DFT results

* Au4S (P21/c): r²SCAN+rVV10 net spin moment 0.0 μB per atom
* HfScSe5Y (C2/m): r²SCAN+rVV10 net spin moment 0.0 μB per atom
* Cu2HfO3 (P-1): r²SCAN V/N 12 A^3/atom
* Sc4FeGa12 (Im-3m): r²SCAN V/N 17 A^3/atom
* Ag2O5SiZn2 (Pc): r²SCAN D_calc 5.95 g/cm3, energy relative to competing phases 35 meV per atom, E_coh per atom 4.35 eV atom⁻¹
* Fe6GaGe (P4/mmm): r²SCAN ΔEf -0.1 eV atom⁻¹
* CsV2F6 (Imma): r²SCAN+U compression modulus 55 GPa
* Be6SiC4 (R3m): r²SCAN V/N 8 A^3/atom
* IrNi2O5 (P-1): r²SCAN+U D_calc 8.01 g/cm3, energy relative to competing phases 77 meV per atom, electronic DOS g(EF) 0.29 per eV per atom
* AuCl6V (P2_1/c): r²SCAN+U+rVV10 (remark: the magnetic order is undecided) maximum atomic magnetic moment μ_max 1.76 Bohr magnetons, magnetization 0.12 T, min(E_non-FM) − EFM 0.0 meV per magnetic atom
* Bi2Cs3Se6Y (C2/m): r²SCAN+rVV10 compression modulus 38 GPa
* MgFeGa (Pnma): r²SCAN (remark: the magnetic order is undecided) net spin moment 0.8 μB per atom
* Mg4N8Ti3V (P6_3/mmc): r²SCAN V/N 10 A^3/atom
* BCsFO4P (P3): HSEsol computed Eg 7.6 eV
* Br2Cl4ORu2 (C2/m): r²SCAN+rVV10 V/N 22 A^3/atom
* In3O3Sc (P1): r²SCAN computed Eg 0.0 eV